Computed values

Within DFT (r2SCAN), Zr2Se2S [Fddd] is found to have a width of the hyperbolic range of photon energy of 0.00 eV, a chroma C* of 3, a lightness L* of 53, a redness a* of -3, a yellowness b* of 0.0 and a least plasma energy over polarisations of 2.86 eV.